Simulation summary

formula, space group, case, method, remark, result
C₂CdNiO₆, #148, "neutral C vacancy defect, simulation box of 40 atoms", hybrid DFT (HSE06), doubtful, theoretical widest gap near the Fermi level 1.810 eV
La2Zn5Al3, P-4m2, "neutral C interstitial, 30-atom cell", DFT (r2SCAN), -, density of states within about 0.4 eV of the Fermi level 0.391 states/eV per atom
Cl₆Cu₂Sn, #146, "two-dimensional (2D) nanosheet, number of layers: 2", r2SCAN+D3(BJ), -, hole mass (harmonic mean over directions) 1.760 m_e
HfMoN₃Zr, #186, "neutral Mo on the Zr site, pure-element reservoirs, 48-atom supercell", hybrid DFT (HSE06), doubtful: it includes the strain energy of another functional's geometry, defect formation energy 2.75 eV